Computed values

Task: estimate the r2SCAN meta-GGA result for a Ga atom (bonded to 5 O; to 4 O without the defect; 2.51 Å from the defect) at interstitial H (charge -1; as a hydroxyl; nearest metals Zn at 2.1 Å, Ga at 2.3 Å, Ga at 2.5 Å, In at 2.9 Å and In at 3.2 Å) in a-InGaZnO₄ model prepared by cooling at 270 K/ps (remark: not checked against measurements; a learned potential made the glass; metals trap two of the electrons, and in HSE06 such forms are almost never as stable as charge +1; includes a lasting rearrangement of the glass; without the cell's charged background, about 0.2 eV higher per unit of positive charge; with the core hole its sign may differ).
Answer: initial-state Ga 1s binding-energy shift (relative to its element's mean in the defect-free film) -0.27 eV and initial-state Ga 1s binding-energy shift (relative to the same atom without the defect) -0.30 eV